Calculated properties

When Al$_3$NPAs [No. 156] ((11$\bar{2}$0) plane strained biaxially by +1%) is calculated with DFT-HSE06, the atomic volume is 17.7 Å^3/atom.